Crystal & Symmetry & System & Functional & Result \\
\hline
niobium disulphide & No. 166 & - & GFN1-xTB (tight binding) & density of states N(E) averaged over approximately EF ± 0.2 eV 1.082 states/eV per atom; avg. Fermi velocity vF 1.957 10⁵ m/s \\
CoCu2Ni2 & No. 107 & - & HSE06 & density of states N(E) averaged over approximately EF ± 0.2 eV 0.386 states/eV per atom; degree of spin polarisation around EF -43.57 %; max. atomic spin moment ms 2.154 μ_B \\
AgCuCoSn & No. 47 & +1.5% shear strain between [010] and [100] & PBEsol+SOC & density of states N(E) averaged over approximately EF ± 0.2 eV 0.643 states/eV per atom; avg. Fermi velocity vF 3.629 10⁵ m/s; energy difference ΔE with respect to the unstrained lattice 0.931 meV atom⁻¹; τ_shear 1.382 GPa \\
Ba3Ag3AuIn2 & No. 8 & +1% biaxial strain in the (100) plane, other dimensions held & GGA-PBEsol & density of states N(E) averaged over approximately EF ± 0.2 eV 0.666 states/eV per atom; energy difference ΔE with respect to the unstrained lattice 1.551 meV atom⁻¹; average in-plane stress (tensile positive) 0.961 GPa \\
Rh7Ag & No. 225 & +1.2% biaxial strain in the (001) plane & vdW-DF3-opt2 & density of states N(E) averaged over approximately EF ± 0.2 eV 1.633 states/eV per atom; energy difference ΔE with respect to the unstrained lattice 4.201 meV atom⁻¹; average in-plane stress (tensile positive) 3.829 GPa \\
LiTiPb2O6 & No. 146 & +1.5% uniaxial strain along [1-100] & BLYP & density of states N(E) averaged over approximately EF ± 0.2 eV 0.295 states/eV per atom \\
PtCu3Al & No. 44 & +1.12% shear strain between [001] and [100] & GGA-PBEsol & density of states N(E) averaged over approximately EF ± 0.2 eV 0.311 states/eV per atom; energy difference ΔE with respect to the unstrained lattice 0.265 meV atom⁻¹; τ_shear 0.594 GPa \\
SrMoS3 & Pm-3m & at 4.5 GPa & HSE03 & density of states N(E) averaged over approximately EF ± 0.2 eV 0.431 states/eV per atom \\